Simulation summary

At the GLLB-SC level, ScGe2SbTe5 [P3m1] shows a hole conductivity effective mass (directional harmonic mean) of 0.126 mₑ.
At the HSE06 level, ordered AlP<sub>0.5</sub>As<sub>0.5</sub> [P-4m2] (strained +4.5% in shear between [001] and [110]) shows a calculated bandgap energy of 1.99 eV.
At the GLLB-SC level, GeSi3O8 [P2/m] shows an electron effective mass of 0.52 mₑ.
At the PBE level, IrCo<sub>2</sub>Ni [Pmmm] (strained +1.2% in shear between [010] and [001]) (remark: not the ground state) shows a net magnetization of 1.02 Bohr magnetons per atom.
At the GFN1-xTB (tight binding) level, hexagonal-diamond Ge [P6<sub>3</sub>/mmc] (biaxially strained by +2.4% in the (0001) plane) shows a strain energy per atom of 11.86 meV atom⁻¹ and a mean in-plane stress σ<sub>∥</sub> (positive = tensile) of 3.049 GPa.
According to PBE, AuSn<sub>8</sub>Sb [C222] (biaxially strained by -1.5% in the (001) plane) has a volume per atom of 28.0 Å³ per atom.
According to PBE, NaAuBr<sub>3</sub> [C2/m] (strained +3.38% in shear between [001] and [010]) has a strain energy per atom of 0.473 meV atom⁻¹ and a shear stress τ of 0.144 GPa.
At the SCAN level, L10 AuAg [P4/mmm] (+3% strain along the [100] axis, no transverse cell relaxation) shows a density of states N(E) averaged over approximately E<sub>F</sub> ± 0.2 eV of 0.280 states/eV per atom and an avg. Fermi velocity v<sub>F</sub> of 12.66 10⁵ m/s.
At the PBEsol level, ordered In<sub>0.5</sub>Ga<sub>0.5</sub>As [Cm] (ε<sub>biax</sub> = -3% in the (001) plane, all other strains zero) shows an average nearest-neighbour interatomic distance of 2.450 angstrom, a minimum first-shell distance around In of 2.549 angstrom and a maximum distance from In to its first-shell neighbors of 2.614 angstrom.
According to PBE, NiPd [P-3m1] has a unit-cell parameter a of 2.693 angstrom, a c of 8.521 angstrom, a ρ<sub>calc</sub> of 10.24 g/cc, an average nearest-neighbour interatomic distance of 2.536 angstrom, a minimum first-shell distance around Pd of 2.637 angstrom and a maximum distance from Pd to its first-shell neighbors of 2.850 angstrom.
At the MACE-MPA-0 (machine-learned potential) level, TaWNb [Amm2] (remark: without LO-TO splitting) shows a highest phonon wavenumber at q = 0 (without LO–TO splitting) of 221 cm^-1.
According to PBE, GeSi<sub>2</sub>O<sub>6</sub> [C2/c] has a ρ<sub>calc</sub> of 3.678 g/cc, an average nearest-neighbour interatomic distance of 1.656 angstrom, a unit-cell parameter a of 9.497 angstrom, a unit-cell edge length b of 8.562 angstrom, a c of 5.316 angstrom and a conventional unit cell angle β of 110.1 degrees.